{"compound": "LaIr4Ge2", "space_group": "P42/mnm", "method": "DFT (r2SCAN)", "plasma energy ħω_p [eV]": 2.94, "vF,rms [×10⁵ m/s]": 3.64, "ρλ [×10⁻¹⁶ Ω m²]": 24.8, "minimum unscreened plasma frequency [eV]": 2.66, "ωp,max [eV]": 3.41, "ρλ along the most favorable axis [×10⁻¹⁶ Ω m²]": 17.9}
{"compound": "Hf2ZrZn", "space_group": "P4/mmm", "method": "DFT (r2SCAN)", "V/N [Å³ per atom]": 20.4}
{"compound": "FeIr", "space_group": "R-3m", "method": "DFT (r2SCAN)", "calculated E_gap [eV]": 0.00}
{"compound": "AlMgO5P", "space_group": "P21/c", "method": "hybrid DFT (HSE06)", "calculated direct band gap [eV]": 7.11, "calculated energy gap including spin-orbit interaction [eV]": 7.03}